First-principles data

formula	case	theory	remark	core-level Zn 2p3/2 binding-energy shift (relative to the substrate's own line) [eV]
hydroxylated (0001) surface of wurtzite ZnO with 5.6 bridging OH groups per nm²	surface Zn atom (bonded to 3 O, and to Cl of the adsorbate; 1.4 Å below the adsorbate-free surface's top heavy atom; Zn-O 1.92 to 1.96 Å, Zn-adsorbate Cl 2.41 Å) beside intact adsorbed HfCl4, 0.92 nm⁻² coverage	HSE06 ΔSCF on r²SCAN+rVV10 geometries	its lab check passed, but had no case like this; the slab has an unscreened polarization field; the slab's own field lowers the top's lines by roughly 0.2 eV against the substrate's; a bond of the surface opens	0.48